First-principles data

When the gas-phase dissociative ionization e⁻ + SnF4(thf) → SnF4⁺ + THF + 2 e⁻ (thf: tetrahydrofuran) is calculated with r2SCAN-D4//ωB97X-D3(BJ) (remark: not checked against measurements), the thermochemical threshold energy at 0 K is 14.72 eV.

We ran HSE06 on r2SCAN geometries on an O atom (bonded to 1 Ga and 2 Zn; 3.24 Å from the defect) at an O vacancy (charge 0; the missing O was bonded to 2 In and 1 Zn; nearest metals Zn at 1.7 Å, In at 1.8 Å, In at 2.2 Å, Zn at 2.7 Å and Zn at 3.1 Å) in amorphous-phase InGaZnO4 (remark: such values missed their lab check; a learned potential made the glass) and found that its quadrupole coupling C_Q of ¹⁷O is 5.32 MHz.

We ran DD-PBE0 on HSE06 geometries on the point defect Al_Ti in rutile titanium(IV) oxide (P42/mnm) (charge +1, spin 1, about Cs symmetry, nucleus: Al with 6 O at 1.87 to 1.95 Å, part of the defect, 1.95 Å from the atom with the most spin) (remark: the sign means little, as η is near 1) and found that its quadrupole coupling eQVzz/h of ²⁷Al is -1.56 MHz.

When an O atom (bonded to 2 In and 2 Zn; 3.23 Å from the defect) at an O vacancy holding one H (charge +1; as H on metal; the missing O was bonded to 4 In; nearest metals In at 1.9 Å, In at 2.2 Å, In at 2.5 Å, Zn at 2.9 Å and In at 2.9 Å) in amorphous In-Zn-O with In:Zn = 1:2 is calculated with DFT (r2SCAN) (remark: not checked against measurements; a learned potential made the glass; without the cell's charged background, about 0.2 eV higher per unit of positive charge; with the core hole its sign may differ), the initial-state O 1s binding-energy shift (relative to its element's mean in the defect-free film) is 0.42 eV and the initial-state O 1s binding-energy shift (relative to the same atom without the defect) is 0.19 eV.

When the removal of one surface atom as H2O(g) on HCl-exposed hydroxylated m-HfO2(001) (starting surface 7.6 bridging OH/nm², HCl uptake 5.7 per nm²) (A = 1.05 nm² per surface cell) is calculated with r2SCAN+rVV10 (remark: not checked against measurements; a rebuilt layer, which a real surface needn't reach; an upper bound), the removal energy (at the easiest site found, with any ligands taken from the surface) is 1.17 eV.

When Cr on Sc's site in Al3Sc (Pm-3m) is calculated with optB86b-vdW on r2SCAN geometries (remark: not checked against measurements), the solution energy (against bulk Cr and bulk Sc) is 2.31 eV.

We ran PBEsol (partly with r2SCAN force constants) + T-matrix and Boltzmann transport on the point defect Pt_Si in 4H-carborundum (4H structure, h site of the Si sublattice, defect charge +2, 1 × 10^20 defects per cm³, scattering by free carriers omitted) (remark: the same calculation in r2SCAN missed its lab check on dopants that give free carriers; the defect's scattering is probably a little low; from a small supercell, whose images affect the defect strongly) and found that its mean phonon-defect scattering rate (2 THz) is 8.3 ns⁻¹, its mean phonon-defect scattering rate (3 THz) is 730 ns⁻¹, its mean phonon-defect scattering rate (4 THz) is 160 ns⁻¹, its mean phonon-defect scattering rate (6 THz) is 52 ns⁻¹, its mean phonon-defect scattering rate (8 THz) is 74 ns⁻¹ and its mean phonon-defect scattering rate (12 THz) is 100 ns⁻¹.

We ran transition-state theory on ωB97M-V//r2SCAN+rVV10 on the reaction imidazole → N2C3H3* + H* (by N-H scission, opening one of the surface's Si-N bonds) on amorphous Si3N4 with 4.3 NH2 and 4.3 NH per nm² (1.16 nm² cell, gas at 10 Pa) (remark: r2SCAN+rVV10 missed its lab check on sticking probabilities; its edge-sharing tetrahedra may be unusually reactive; one patch of a glass that a learned potential made; the product can fall back, so it assumes a further step that takes 1 s; the slab has a lower form) and found that its log10 of the net rate per site in s⁻¹, ignoring competing reactions (150 °C) is -4.5, its log10 of the net rate per site in s⁻¹, ignoring competing reactions (250 °C) is -6.1, its log10 of the net rate per site in s⁻¹, ignoring competing reactions (350 °C) is -7.2 and its log10 of the net rate per site in s⁻¹, ignoring competing reactions (450 °C) is -8.0.

When an In atom (bonded to 5 O at 2.05 to 2.25 Å) in amorphous In-Zn-O with In:Zn = 1:1 (sample 2, generated by quenching, no defect introduced) is calculated with HSE06 on r2SCAN geometries (remark: such values missed their lab check, which had only other elements; a learned potential made the glass), the quadrupole coupling C_Q of ¹¹⁵In is 87 MHz.

We ran r2SCAN+rVV10 on a rutile TiO2 supercell (16 formula units) containing 1 oxygen vacancy and 2 Al substituting for Ti (lowest arrangement found, (110) film at 0% biaxial strain, space group Fmm2) (remark: not checked against measurements; for one orientation of the dopants) and found that its strain energy relative to the stress-free cell is 0.0 meV per formula unit and its mean in-plane stress (positive if tensile) is 0.0 GPa.

When an O atom (bonded to 3 In; 3.31 Å from the defect) at an O vacancy holding one H (charge -1; as H on metal; the missing O was bonded to 3 In; nearest metals In at 2.1 Å, In at 2.1 Å, In at 3.1 Å, In at 3.6 Å and Ga at 3.7 Å) in a-In–Ga–Zn–O with cation ratio In:Ga:Zn = 10:1:1 is calculated with DFT (r2SCAN) (remark: such values missed their lab check; a learned potential made the glass; it may ionize in a larger cell; metals trap two of the electrons, and in HSE06 such forms are almost never as stable as charge +1; includes a lasting rearrangement of the glass), the quadrupole coupling C_Q of ¹⁷O is 4.30 MHz and the field-gradient asymmetry η is 0.20.

When aqueous Si–N cleavage in a silicon nitride cluster model (ring Si(NH2)2NH(SiH2NH), site Si(NH2)2-NH, etching species OH⁻) (associative pathway, 3 additional explicit waters, etchant concentration 1 mol/L) is calculated with ωB97M-V/SMD//B3LYP-D4 (remark: this method missed its lab check; ωB97M-V's Si-N barriers are far below those from measured etch rates), the gas-phase electronic part of the Gibbs energy barrier at 25 °C is -53.0 kJ/mol, the continuum solvation part of the Gibbs energy barrier at 25 °C is 38.9 kJ/mol, the zero-point part of the Gibbs energy barrier at 25 °C is 12.3 kJ/mol, the thermal enthalpy part of the Gibbs energy barrier at 25 °C is -3.8 kJ/mol and the entropic (-TΔS) part of the Gibbs energy barrier at 25 °C is 60.7 kJ/mol.

We ran ωB97M(2)//PBE0-D3(BJ) on the gas-phase reaction BiMe2(nPr) → BiMe2 + nPr (remark: not checked against measurements) and found that its bond dissociation enthalpy at 298 K is 209.0 kJ/mol.

When the reaction [C2H5O]* + Ru(tmm)(CO)3 → [C2H5O]Ru(tmm)(CO)2* + CO (Ru(tmm)(CO)3 = tricarbonyl(trimethylenemethane)ruthenium) at a full inhibitor layer of ethanol (bound by EtOH → C2H5O* + ½ H2; 4.2 per nm²), less one molecule per cell, on bare Pt(111) slab (surface cell area 1.67 nm², p = 10 Pa) is calculated with transition-state theory on rev-vdW-DF2//r2SCAN+rVV10 (remark: not checked against measurements; with estimated vibrations), the log10 of the rate constant of the reaction from the adsorbed state in s⁻¹ (250 °C) is -5.0.

When gaseous VCl3(OiPr) is calculated with PBE0-D3(BJ), the dipole moment is 3.64 D, the HOMO energy is -7.52 eV, the theoretical HOMO-LUMO gap is 3.64 eV, the zero-point energy is 269.2 kJ/mol, the standard entropy at 298 K is 460 J/(mol K) and the harmonic wavenumber of the strongest infrared band is 996 cm-1.

We ran DFT (PBEsol) on an isolated [2-1-10] wire in vacuum, 1.27 nm in diameter, of Co (cobalt metal) (P63/mmc) (30 atoms per unit cell) (remark: not checked against measurements) and found that its excess energy over the bulk crystal (0 K) is 0.593 eV/atom and its excess energy per nominal surface area (0 K) is 2.92 J/m².

When the reaction [CH3O3S]* + Mo(CO)6 → [CH3O3S]Mo(CO)5* + CO at a full inhibitor layer of methanesulfonic acid (bound by MeSO3H + OH* → CH3SO3* + H2O; 3.6 per nm²) on amorphous Al2O3 with 7.2 OH per nm² (1.11 nm² cell, gas at 10 Pa) is calculated with transition-state theory on r2SCAN+rVV10 (remark: not checked against measurements; one patch of a glass that a learned potential made; the slab has a lower form; with estimated vibrations), the log10 of the rate constant of desorption of the gaseous product in s⁻¹ (250 °C) is 12.9 and the log10 of the reaction probability per collision (250 °C) is -12.8.

We ran harmonic transition-state theory on optB88-vdW//rev-vdW-DF2 on CH3CH(ads) → CH3C(ads) + H(ads) on NiAl(110) with mixed Al/Ni termination (remark: the same calculation in rev-vdW-DF2 missed its lab check on barriers) and found that its log10 of the forward rate constant in s⁻¹ (200 °C) is 10.0, its log10 of the forward rate constant in s⁻¹ (300 °C) is 10.6, its log10 of the forward rate constant in s⁻¹ (400 °C) is 11.1 and its log10 of the backward rate constant in s⁻¹ (300 °C, per site at unit coverages) is 6.6.

When Zr_i in amorphous W2N (atom relaxed after insertion at the largest voids, unweighted mean over sites) is calculated with RPBE on r2SCAN geometries (remark: the same calculation in r2SCAN missed its lab check; a learned potential made the glass; single hops understate the barrier to diffusion), the barrier of the easiest single hop is 2.10 eV and the solution energy at the easiest hop's saddle (against bulk Zr) is 0.80 eV.

We ran r2SCAN + spin-orbit coupling + Boltzmann transport with a constant relaxation time on ZrReSi (P-62m) (r2SCAN structure) (remark: the same calculation in r2SCAN missed its lab check on Hall coefficients for a constant mean free path; so anisotropic that a polycrystal's value can lie far from the mean) and found that its ordinary weak-field Hall coefficient at 295 K (negative if electron-like) (field along a) is 9.08 ×10⁻¹⁰ m³/C, its ordinary weak-field Hall coefficient at 295 K (negative if electron-like) (field along c) is 17.6 ×10⁻¹⁰ m³/C and its ordinary weak-field Hall coefficient at 295 K (negative if electron-like) (averaged over directions) is 11.9 ×10⁻¹⁰ m³/C.

When an O vacancy near the a-Al2O3/c-In2O3(001) (bixbyite) interface (1.2 Å into the amorphous Al2O3 from interface 1, total charge +2, reaction: H in the O vacancy + H on a nearby anion → the vacancy + H2) is calculated with HISS (remark: one path at one site in one model; the reactants have a lower arrangement; not checked against measurements), the forward barrier is 0.82 eV and the reaction energy (final less initial state) is 0.27 eV.

We ran HSE06+rVV10 on r2SCAN+rVV10 geometries on a lone niobium (Nb) atom on free-standing monolayer h-BN with a six-atom vacancy (one ring) singly H-terminated at each of 6 rim atoms (remark: not checked against measurements) and found that its barrier to pass through the sheet from where it lands is 0.38 eV and its barrier to pass through the sheet from its deepest site is 0.60 eV.

When an antipolar o-Hf0.5Zr0.5O2 (001) film (Pbca, freestanding, 6 cation layers thick) (indices for lattice parameters 10.0, 5.2 and 5.1 Å, cation planes alternately Hf and Zr, ε_biaxial = +3%, pristine surfaces) is calculated with r2SCAN+rVV10 (remark: not checked against measurements), the mean bond length in cation layer 1 (counted from the surface, mean of both faces) is 2.041 Å, the mean bond length in cation layer 2 (counted from the surface, mean of both faces) is 2.154 Å and the mean bond length in cation layer 3 (counted from the surface, mean of both faces) is 2.167 Å.

We ran ωB97M-V/C-PCM//B3LYP-D4 on Ge-H oxidation of Ge(GeH3)2(OH)-H (Ge cluster model) by H2O2(aq) (concerted oxidation with 3 additional explicit waters, etchant concentration 1 mol L⁻¹) (remark: this method missed its lab check) and found that its Gibbs energy of the reactant complex relative to the separated reactants (25 °C) is 22.7 kJ/mol and its Gibbs energy of the product complex relative to the separated reactants (25 °C) is -364.6 kJ/mol.